First-principles data

With r2SCAN, we obtain for In6Sn8S19 (P1) an electrons per atom (filled shells, S 3p) of 4.6 and a band centre from the valence band top (filled shells, S 3p) of -3.01 eV.